{"formula": "GaNi₃", "sg": "Pm3̄m, cubic", "xc": "SCAN+rVV10", "magnetic moment [μB/atom]": 0.24, "lab value": "GaNi3 (Pm-3m): saturation moment per atom = 0.122 μB (doped with 1 at.% Fe; printed per Fe atom, magnetization)"}
{"formula": "Nb₄B₂SnS (112̄0) surface", "sg": "P6̄m2, hexagonal", "case": "d_slab = 4.9 Å", "xc": "r2SCAN+SOC", "density of states within about 0.2 eV of the Fermi level [states/eV per atom]": 0.445}